Rh(acac)(cod) adsorbed on Rh(111) precovered with 5.7 NH per nm² (1.57 nm² cell, acac: acetylacetonate, cod: 1,5-cyclooctadiene) was studied in rev-vdW-DF2, where its net Bader charge on the adsorbate equals -0.04 e, its work function change on adsorption equals 0.02 eV and its highest harmonic wavenumber of the adsorbate equals 3086 cm-1.

The reaction [C4H9N]H* + HfCp(NMe2)3 → [C4H9N]Hf(C5H5)(NMe2)2* + HNMe2 (HfCp(NMe2)3 = (cyclopentadienyl)tris(dimethylamido)hafnium) at a full inhibitor layer of butylamine (bound by BuNH2 → C4H10N* + ½ H2; 2.5 per nm²) on bare Ru(0001) (1.57 nm² cell, gas at 10 Pa) was studied in transition-state theory on rev-vdW-DF2//r2SCAN+rVV10 (remark: not checked against measurements; an unconfirmed saddle; the separated products may be too high; with estimated vibrations), where its log10 of the net rate per site in s⁻¹, ignoring competing reactions (150 °C) equals -13.7, its log10 of the net rate per site in s⁻¹, ignoring competing reactions (250 °C) equals -12.4 and its log10 of the net rate per site in s⁻¹, ignoring competing reactions (350 °C) equals -11.5.

The band of the antisymmetric N-H stretch of hydrogen-bonded NH2 bonded to Si (one mode per cell) at the reacting site after the step N-H* + HfCp(NMe2)3 → N-Hf(C5H5)(NMe2)2* + HNMe2 on β-Si3N4(0001) with surface densities of 6.0 nm⁻² for NH2 and 6.0 nm⁻² for NH (cell area 1.5 nm²) was studied in DFT-PBEsol (remark: the product may have lower forms), where its mean length of the stretching bonds equals 1.026 Å.

Within B2GP-PLYP-D3(BJ)//ωB97X-D3(BJ), gaseous WF(NH2) (name: amidofluorotungsten) (remark: a ground state's spin is unsure) is found to have an electronic energy of the quintet relative to the triplet of 0.04 eV.

Within r2SCAN on r2SCAN+rVV10 geometries, a free-standing HfO2 slab (parent phase: polar orthorhombic Pca21, orientation: (011), cation layers: 8) (polar axis [001], F-substituted surfaces, 1 O per 37 Å² on each face exchanged for 2 F apiece) (remark: not checked against measurements) is found to have an energy of the crystal that it was cut from relative to the bulk monoclinic (P21/c) phase of 61.7 meV per cation.

the gas-phase reaction SiHMe(OEt)2 + NH3 → SiMe(NH2)(OEt)2 + H2 was studied in transition-state theory on PBE0-D3(BJ) (remark: not checked against measurements; the barrier from the reactants' complex may be much higher), where its log10 of the rate per molecule in s⁻¹ under 100 Pa of the co-reactant (200 °C) equals -13.3, its log10 of the rate per molecule in s⁻¹ under 100 Pa of the co-reactant (300 °C) equals -10.6 and its log10 of the rate per molecule in s⁻¹ under 100 Pa of the co-reactant (400 °C) equals -8.7.

Within r2SCAN + Boltzmann transport with a constant relaxation time, B2 Co3 Zr1 (P6/mmm, #191) (crystal structure from r2SCAN) (remark: this method missed its lab check on Hall coefficients for a constant mean free path; the lattice has imaginary phonons at 295 K in one or more functionals; the mean Hall coefficient's sign depends on the scattering that is assumed; so anisotropic that a polycrystal's value can lie far from the mean) is found to have an ordinary weak-field Hall coefficient at 295 K (negative if electron-like) (field along a) of 1.21 ×10⁻¹⁰ m³/C, an ordinary weak-field Hall coefficient at 295 K (negative if electron-like) (field along c) of -2.18 ×10⁻¹⁰ m³/C and an ordinary weak-field Hall coefficient at 295 K (negative if electron-like) (averaged over directions) of 0.083 ×10⁻¹⁰ m³/C.

Within HISS, O-site C (C_{O}) in β-Ga2O3 (oxygen site having 3 gallium neighbours, mean distance 1.91 Å, excess of spin-up over spin-down worth 0 μB at charge +4 and 1 μB at charge +3, charge +4 relaxed to a metastable form) (remark: it has rearranged away from the named sites; one charge is never the lowest (negative U); an unsure charge correction; such values missed their lab check) is found to have an emission width at 0 K (electron capture at charge +4) of 0.57 eV.

anatase TiO2 co-doped with 1 Ba substituting for Ti and 2 interstitial H per 16 formula units (most stable configuration found, cell and ions fully relaxed, C2 symmetry, ideal anatase axes (a ≤ b), single-domain response at fixed strain, T = 0 K) was studied in r2SCAN+rVV10 with PBEsol's Born charges and ε∞ (remark: this method missed its lab check), where its lowest principal static permittivity equals 28.2, its middle principal static permittivity equals 41.6 and its highest principal static permittivity equals 42.9.

the decomposition of the HI adsorbate to H and I adatoms on mixed Al/Co-terminated CoAl(110) was studied in rev-vdW-DF2 (remark: not checked against measurements), where its reaction energy (each species adsorbed separately) equals -2.25 eV.

Within LAK + Boltzmann transport, fcc copper (110) surface with one adsorbed tantalum atom per cell (surface area per cell: 108 Å²) (remark: the same calculation in r2SCAN missed its lab check) is found to have a diffuseness 1 - p of electron scattering (share of drift momentum lost, 0 if specular) of 0.633, an added resistivity times thickness per surface of a thick film (averaged over current directions) of 8.35 μΩ cm nm, an added resistivity times thickness per surface of a thick film (current along [1-10]) of 8.15 μΩ cm nm, an added resistivity times thickness per surface of a thick film (current along [001]) of 8.55 μΩ cm nm, a diffuse-scattering cross-section per defect of 56.8 Å² and a rise in resistivity times thickness over the clean surface's, scaled to one defect per nm² of 7.49 μΩ cm nm.

Within HSE06 on r2SCAN geometries, an In atom (bonded to 5 O; to 4 O without the defect; 3.27 Å from the defect) at an O vacancy (charge 0; the missing O was bonded to 3 In and 1 Zn; nearest metals In at 1.5 Å, In at 2.0 Å, Zn at 2.8 Å, In at 2.8 Å and In at 3.3 Å) in low-density amorphous InGaZnO4 (5.24 g/cm³) (remark: such values missed their lab check, which had only other elements; a learned potential made the glass) is found to have a quadrupole coupling C_Q of ¹¹⁵In of 223 MHz.

Within r2SCAN-D4//ωB97X-D3(BJ), the vapor-phase conversion of BCl3 and Si2H6 into BHCl2 and SiH3SiH2Cl by exchange of ligands (remark: not checked against measurements) is found to have a reaction enthalpy at 298 K of -8.4 kJ/mol.

Tetrakis(dimethylamido)hafnium adsorbed on O-terminated TiN(111) with 1 ML O on the sites of the next N layer and H on 1/3 of the O atoms (0.93 nm² slab cell, gas phase at 10 Pa) was studied in transition-state theory on optB88-vdW//r2SCAN+rVV10 (remark: not checked against measurements; a lower, reacted state exists), where its log10 of the equilibrium fractional coverage by the intact molecule, ignoring reactions (250 °C) equals -7.6.

Within r2SCAN-D4//PBE0-D3(BJ), the gas-phase reaction SnCl(NMe2)3 → Sn(NMe2)3 + Cl is found to have a bond dissociation enthalpy at 298 K of 345.3 kJ/mol.

The etch step CF3I(g) → CF3 (on 1 O and 1 Zr) + I (on 2 Zr) (CF3I breaking its C-I bond) on bare monoclinic ZrO2(-111) (1.33 nm² cell) was studied in transition-state theory on HSE06-D3(BJ)//r2SCAN+rVV10 (remark: not checked against measurements), where its log10 of the rate of crossing the barrier in s⁻¹ (from the gas at 1 Torr, per free site, 250 °C) equals -12.0, its log10 of the rate of crossing the barrier in s⁻¹ (from the gas at 1 Torr, per free site, 600 °C) equals -6.7, its log10 of the rate constant of crossing the barrier in s⁻¹ (from the adsorbed state, 25 °C) equals -21.9, its log10 of the rate constant of crossing the barrier in s⁻¹ (from the adsorbed state, 250 °C) equals -7.1 and its log10 of the rate constant of crossing the barrier in s⁻¹ (from the adsorbed state, 600 °C) equals 0.8.